Within r²SCAN, ruthenium monoaluminide (RuAl) [Pm3̄m] (uniaxial tension along [111] superimposed on a constant hydrostatic tensile stress of 2 GPa, other stress components relaxed, stress and strain relative to the hydrostatic state) (remark: run without spin, though a magnetic state lies lower at the highest stress) is found to have a strain enthalpy at 1% tensile strain of 1.3 meV/atom, a strain enthalpy at 2.5% tensile strain of 7.7 meV/atom, a strain enthalpy at 5% tensile strain of 28.3 meV/atom, a strain enthalpy at 7.5% tensile strain of 58.8 meV/atom, a strain enthalpy at 10% tensile strain of 96.2 meV/atom and a strain enthalpy at 12.5% tensile strain of 138.2 meV/atom. carbon (C) [Fd3̄m] (pulled along [111] under a steady isostatic pressure of 4 GPa, otherwise free to deform, stress and strain zeroed after pressurization) was studied in r²SCAN, where its strain enthalpy at 1% tensile strain equals 2.1 meV/atom, its strain enthalpy at 2.5% tensile strain equals 12.9 meV/atom, its strain enthalpy at 5% tensile strain equals 48.8 meV/atom, its strain enthalpy at 7.5% tensile strain equals 103.0 meV/atom, its strain enthalpy at 10% tensile strain equals 170.7 meV/atom and its strain enthalpy at 12.5% tensile strain equals 246.4 meV/atom. cobalt disilicide (CoSi₂) [Fm3̄m] (C1 (fluorite) structure, pulled along [111] with a hydrostatic tensile preload held at 2 GPa, other stresses relaxed, stress and strain net of the preload) was studied in r²SCAN (remark: the structure may change to another form before the highest stress), where its strain enthalpy at 22.5% tensile strain equals 270.8 meV/atom. Within r²SCAN, copper (Cu) [Fm3̄m] ((111)[112̄] shear at a constant hydrostatic pressure of 4 GPa, other stress components relaxed, stress and strain relative to the hydrostatic state) is found to have an enthalpy of deformation (1.4% strain in shear) of 0.3 meV/atom, an enthalpy of deformation (3.5% strain in shear) of 1.6 meV/atom, an enthalpy of deformation (7% strain in shear) of 5.6 meV/atom, an enthalpy of deformation (10.5% strain in shear) of 11.3 meV/atom, an enthalpy of deformation (12.2% strain in shear) of 14.4 meV/atom and an enthalpy of deformation (14% strain in shear) of 17.6 meV/atom.